First-principles data

Calculations on Ti(N(CH3)2)2Cl2 adsorbed on Al-terminated Al3Ti(110) precovered with 8.6 Cl per nm² (periodic surface cell of 1.4 square nanometres) with rev-vdW-DF2 (remark: the surface itself rearranges; may include a further rebuilding of the surface; the layer is metastable) yield a length of the longest Ti-N bond within the adsorbed species of 1.88 angstrom, a length of the longest C-N bond within the adsorbed species of 1.46 angstrom and a length of the longest Ti-Cl bond within the adsorbed species of 2.26 angstrom.

With PBEsol ΔSCF on r2SCAN+rVV10 geometries, we obtain for an O atom (in C3H8O3V; bonded to H and V; donating an H bond to O) of the adsorbed product of the step O-VO(OiPr)2* + H2O → O-VO(OH)(OiPr)* + iPrOH (earlier: VO(OiPr)3 binds at O-H and loses OiPr as iPrOH) on hydroxylated α-cristobalite SiO$_2$(101) (single silanols, 4.9 OH/nm²) (at a coverage of 0.61/nm²) (remark: its lab check passed, but had no case like this; the product may have lower forms) an O 1s BE (vs. E$_{vac}$ of the adsorbate-free surface, one-point calibration to experiment) of 537.48 eV and an O 1s BE shift from the substrate signal of -0.46 eV.

Calculations on a Ga atom (bonded to 5 O; 3.79 Å from the defect) at an O vacancy with one H 4.0 Å away (charge -1; as H on metal; the missing O was bonded to 2 Ga and 2 Zn; the metals nearest to the vacant site are Ga at 1.3 Å, Zn at 1.8 Å, Zn at 2.1 Å, Zn at 3.2 Å and Zn at 3.4 Å) in amorphous oxide of Ga and Zn in the atomic ratio 1:1 with LAK on r2SCAN geometries (remark: such values missed their lab check; a learned potential made the glass; metals trap two of the electrons) yield a ⁷¹Ga quadrupolar coupling constant C_Q of 21.2 MHz.

With HSE06 on r2SCAN geometries, we obtain for a Ga atom (bonded to 4 O at 1.82 to 1.83 Å) in a-InGaZnO (In:Ga:Zn = 3:2:1) (defect-free, melt-quenched sample 8) (remark: such values missed their lab check; a learned potential made the glass) a ⁷¹Ga quadrupolar coupling constant C_Q of 10.3 MHz.

Calculations on the gas-phase dissociative ionization e⁻ + CrO2(OH)(OtBu) → CrO2(OH) + OtBu⁺ (rearranged) + 2 e⁻ with B2GP-PLYP-D3(BJ)//ωB97X-D3(BJ) (remark: not checked against measurements; the double hybrid and the other functionals disagree; spin-contaminated) yield a 0 K thermochemical threshold energy of 11.95 eV.

With ωB97X-D3(BJ), we obtain for the gas-phase reaction Hf(CH3O)(MeCp)2(CH3) + Si(O)(OSiH3)2 → Hf(OSi(OSiH3)2(cyclo[C(CH3)CHCHCHCH]))(CH3O)(MeCp)(CH3) (second reactant: a molecular model of a silanone, which is an Si=O; surface modeled: silica) an activation entropy ΔS‡ at 298 K and 1 bar for the singlet pathway from isolated reactants of -200.2 J/(mol K) and a zero-point energy of the singlet transition state relative to the separated reactants of -0.4 kJ/mol.

Calculations on Mg on Ga's site next to a vacancy of Ga in beta-Ga2O3 [C2/m] (on the Ga site with 4 O neighbours at a mean 1.84 Å and the Ga site with 4 O neighbours at a mean 1.84 Å, net spin 2 μB at charge +2 and 1 μB at charge +1) with HISS + one-dimensional multiphonon theory with HSE06 coupling (remark: the same atoms are lower as another defect; the host also self-traps holes; the repulsion is overstated; such values missed their lab check badly, and real capture can be far faster) yield a direct multiphonon hole capture cross-section at 300 K, charge state +1 of 2.6e-20 cm².

Calculations on S at the Al site in the (111)-oriented Al$_3$Sc/TiN coincidence-lattice interface with N-terminated TiN (0.87 nm² of interface per solute atom, surface cell ratio 1:4, relative rotation 0°, residual TiN strain -3.4% / -3.4%) with PBEsol (remark: the same calculation in r2SCAN missed its lab check; an idealized interface, with no sites tried inside the TiN; the conductor would break within itself first) yield a free-surface minus interface segregation energy per solute atom (Rice-Wang, negative = embrittling), with the solute on the TiN fracture surface of -0.08 eV.